{"formula": "FeYGe(100) slab", "sg": "I4/mmm", "case": "8.0 Å film", "xc": "HSE06", "calculated band-gap energy [eV]": 0.00}
{"formula": "AlMo3V3(001) slab", "sg": "P-1", "case": "11.4 Å film", "xc": "HSE06", "calculated band-gap energy [eV]": 0.00}